| Compound | Space group | Case | Method | Remark | Ionization energy [eV] | experiment |
|---|---|---|---|---|---|---|
| CsRbZn2P2 (cesium rubidium zinc phosphide) | P-3m1 | (11-20) surface plane, 10.2 Å film | LDA | - | 3.51 | - |
| In4GaP3As2 (100) | Imm2 | 8.3 Å film | HSEsol | - | 5.58 | - |
| Cs2K2OsO4 | C2/m | (010) surface, 12.8 Å film | r2SCAN | - | 2.44 | - |
| Ag2WSe4 (silver tungsten selenide) | I-42m | atomically thin sheet, 2 layers | rVV10 | - | 5.27 | - |
| NbS2H | - | substitutional Se impurity at the S site (Se_S) in a sheet, 1 in 18 | PBEsol | doubtful | 6.68 | - |
| α-cristobalite SiO2 | P41212 | (001) surface, 7.0 Å film | PBEsol | - | 8.07 | SiO2 (amorphous): ionisation energy = 9.4 eV |
| NaAg2TlSe2 | P-3m1 | (11-20) surface, 4.5 Å film | r2SCAN | - | 4.40 | - |
| InAlS3 (indium aluminum sulfide) | C2/m | atomically thin sheet, 1 layer | r²SCAN+D3(BJ) | - | 7.21 | - |
| Mg5S4Se (100) | I4/mmm | 7.4 Å film | PBEsol | - | 4.67 | - |
| KLi2Sb | Pmmn | (010) surface, 14.0 Å film | TASK | - | 2.89 | - |
| GaAl2As3 (gallium aluminum arsenide) | Pmn21 | (010) surface plane, 12.1 Å film | HSE06 | - | 5.56 | - |
| ZrNCl | - | atomically thin sheet | optB88-vdW | - | 6.58 | - |
| CsY2TlSe4 (cesium yttrium thallium selenide) | P-6m2 | (11-20) surface plane, 4.1 Å film | optPBE-vdW | - | 5.33 | - |
| Pt2SSe3 | - | atomically thin sheet | PBEsol | doubtful | 5.94 | - |
| CuSnSbSe3 (010) | P21/m | 10.0 Å film | HISS | - | 5.37 | - |
| LaBiO2Se | P21/m | (110) surface, 10.3 Å film | LDA | - | 5.35 | - |
| InTaO4 (indium tantalum oxide) | C2/m | (001) surface plane, 19.9 Å film | r²SCAN+D3(BJ) | - | 8.49 | - |
| fluorite CaF2 (311) | - | 8.2 Å film | HISS | - | 9.34 | CaF2 (Fm-3m): ionisation energy = 11.96 eV (printed as work function, counted from valence band top) |
| ScTe4 (scandium telluride) | - | (100) slab, about 13 Å thick | HSE06 | doubtful: this k-mesh is coarse for a metal | 5.27 | - |
| RbBi2Br7 (rubidium bismuth bromide) | P-1 | (110) surface plane, 12.7 Å film | r2SCAN | - | 5.91 | - |
| Mg2Zn3S4Se | I-4m2 | (100) surface, 5.8 Å film | optPBE-vdW | - | 5.89 | - |
| K2Na2HgAs2 (potassium sodium mercury arsenide) | R-3m | (11-20) surface plane, 13.3 Å film | r²SCAN+D3(BJ)-ATM | - | 3.26 | - |
| Mg2BiN (magnesium bismuth nitride) | R-3m | (11-20) surface plane, 6.6 Å film | r2SCAN | - | 3.84 | - |
| Ga2Al3N5 (gallium aluminum nitride) | C2/m | (001) surface plane, 9.2 Å film | r2SCAN | - | 5.02 | - |